First-principles data

| crystal | space group | system | functional | remark | C_Q(⁹⁵Mo) [MHz] |
|---|---|---|---|---|---|
| monoclinic HfO2 | P21/c | Mo on Hf's site, charge -3, spin 1/2, about C1 symmetry, nucleus: Mo with 5 O at 2.04 to 2.27 Å and 1 Hf at 2.74 Å, part of the defect and with the most spin | DD-PBE0 on HSE06 geometries | not checked against measurements; this charge is never the stable one | -4.11 |